DFT results

A zirconium–oxygen divacancy in m-O₂Zr (ground-state structure at each charge state q) was studied in hybrid DFT (HSE06) (remark: not checked against measurements), where its formation enthalpy change ΔH_f of the defect (q = -2, E_F = E_VBM) at -1.5% hydrostatic volumetric strain equals 72 meV, its formation enthalpy change ΔH_f of the defect (q = -2, E_F = E_VBM) at +1.5% hydrostatic volumetric strain equals -57 meV, its ΔE_form (-2% biaxial strain, (001) plane, q = -2, E_F at VBM) equals 292 meV, its ΔE_form (+2% biaxial strain, (001) plane, q = -2, E_F at VBM) equals -323 meV, its change in defect formation energy at -1% strain under uniaxial stress along [100], charge state -2, Fermi level at the VBM equals 84 meV and its change in defect formation energy at +1% strain under uniaxial stress along [100], charge state -2, Fermi level at the VBM equals -94 meV.
the gas-phase reaction AgCl(vtms) → AgCl + SiMe3(vinyl) (vtms: vinyltrimethylsilane) was studied in ωB97M(2)//PBE0-D3(BJ) (remark: not checked against measurements), where its bond dissociation enthalpy at 298 K equals 132.7 kJ/mol.
Within DFT (r2SCAN), oxygen vacancy (V_O) in amorphous indium gallium zinc oxide with In:Ga:Zn = 1:3:6 (N = 154 atoms, sample 1) (remark: a learned potential made the glass; not checked against measurements; the RPA puts such levels lower in energy) is found to have a +2/0 transition level depth below the conduction band edge, from the global-minimum site of each charge state of -0.07 eV.
Within ωB97M-V/C-PCM//B3LYP-D4, the aqueous cleavage of the Si-C bond of Si(OH)3-CH2CH2SiH3 (a cluster model of SiC or SiCO) by HF (3 further explicit waters, etchant at 1 mol/L, associative path) (remark: this method missed its lab check) is found to have a largest free energy barrier at 25 °C measured from the reactants or any preceding minimum of 168.2 kJ/mol and a log10(k_Eyring/s⁻¹) per bond at 25 °C with 1 mol/L etchant of -16.7.
The reaction SnH3* + H* → SnH2* + H2(g) (elimination from an adsorbed fragment; the group's H leaves with the other site's H) at the two atoms of one dimer (Ge-SnH3 and Ge-H) on otherwise saturated H/Si(001)-(2×1) surface (calculated in a cell of 2.36 square nanometers) was studied in HSE06-D3(BJ)//r2SCAN+rVV10 with a ωB97M-V cluster correction (remark: not checked against measurements; the path's product lies well above the lowest), where its reverse barrier from the adsorbed products equals 0.16 eV and its overall ΔE‡ including the desorption step (greatest rise from any state to any that follows it) equals 1.90 eV.
Within r2SCAN+rVV10, a free-standing (100) film of 6 cation layers cut from monoclinic (P21/c) HfO2 (bare) (remark: not checked against measurements) is found to have an eff. coordination no., cation layer 1 from the surface, avg. of both faces of 5.3, an eff. coordination no., cation layer 2 from the surface, avg. of both faces of 6.7 and an eff. coordination no., cation layer 3 from the surface, avg. of both faces of 6.8.
an isolated pair of neutral Sr and La atoms (lowest electronic state found, relative to the separate atoms) was studied in scalar-relativistic r2SCAN (remark: not checked against measurements), where its two-body interaction energy at 0.35 Å separation equals 8259.2 eV, its two-body interaction energy at 0.4 Å separation equals 5647.8 eV, its two-body interaction energy at 0.45 Å separation equals 4037.5 eV, its two-body interaction energy at 0.5 Å separation equals 2991.5 eV, its two-body interaction energy at 0.6 Å separation equals 1726.6 eV and its two-body interaction energy at 0.7 Å separation equals 1011.1 eV.
SiCl₂CH₃ dissociation into CH₃ and SiCl₂ on the Si-terminated (011) surface of MnP-type RhSi (lattice axes b < a < c) was studied in harmonic transition-state theory on rev-vdW-DF2 (remark: this method missed its lab check on barriers), where its log10 of the forward rate constant in s⁻¹ at 200 °C equals 3.2, its log10 of the forward rate constant in s⁻¹ at 300 °C equals 4.8, its log10 of the forward rate constant in s⁻¹ at 400 °C equals 6.0 and its lg(k_rev/s⁻¹) at 300 °C, site-normalised, unit coverages equals 0.2.
Within optB88-vdW//rev-vdW-DF2, the reaction Ir(MeCp)(chd)* + H* → Ir(chd)* + MeCpH* on Ir(111) (MeCpH: 1-methylcyclopentadiene, chd: 1,3-cyclohexadiene) (remark: this method puts whole depositions too far uphill) is found to have a ΔE of reaction with adsorbates at infinite separation of -2.50 eV.
Within HSE06-D3(BJ)//r2SCAN+rVV10, the etch step (*O)3Si(OCH3) + H2O(g) → (*O)3Si(OH) + CH3OH(g) (H2O replacing OCH3) on SiO₂(101) surface in the α-cristobalite phase with a silanol number of 4.9 OH/nm² (single silanols) (computational cell spanning 1.63 nm² in the surface plane) (remark: not checked against measurements) is found to have a reactant adsorption energy (negative if bound) of -0.69 eV, a reaction energy from separated reactants to separated products of 0.12 eV, a ΔE_r for the most favorable site identified (isolated reactants → isolated products) of 0.05 eV, a ΔE (separated reactants → adsorbed products) of -0.54 eV and a desorption energy E_des of the volatile product of 0.66 eV.
Within RPBE//rev-vdW-DF2, the reaction RhCl(PF3)2* + H* → Rh(PF3)2* + HCl* on Rh(111) precovered with 12.7 H per nm² (1.57 nm² cell) is found to have an activation barrier from reactants adsorbed at infinite separation of 0.88 eV.
Within ωB97M-V//ωB97X-D3(BJ), the gas-phase dissociation CoEt(CO)3⁺ → Co(CO)3⁺ + C2H5 (remark: not checked against measurements; far from the other functionals; the double hybrid and the other functionals disagree) is found to have a ΔE_diss(0 K) of 1.73 eV.
Within ωB97M-V//ωB97X-D3(BJ), gaseous VO (name: vanadium monoxide) is found to have a multiplicity of the electronic ground state of 4.
Within hybrid DFT (HSE06), an O vacancy in amorphous In-Ga oxide (In:Ga = 1:2) (mean over 12 sites with 1 In + 2 Ga around the O site, Fermi level at the conduction band minimum, against ½O2) (remark: a learned potential made the glass; not checked against measurements) is found to have a formation energy at charge +2 of 3.57 eV.
Within RPBE//rev-vdW-DF2, adsorbed AlH₂(N(CH₃)₃) on Mo(110) (remark: the same calculation in rev-vdW-DF2 missed its lab check; some starts fell apart, so it may be short-lived) is found to have a formation energy relative to Al(s), CH₄(g), NH₃(g) and H₂(g) of 1.20 eV.
Within rev-vdW-DF2 with HSE06 band edges, substitutional Sr on the Pb site in antiferroelectric O₃PbZr (at the 4h Wyckoff position, 8-fold O coordination averaging 2.73 Å, pure elements as reservoirs) (remark: not checked against measurements) is found to have a formation energy (E_F = E_g/2) of -4.23 eV and a thermodynamically stable charge state at E_F = E_VBM + E_g/2 of 0.00 e.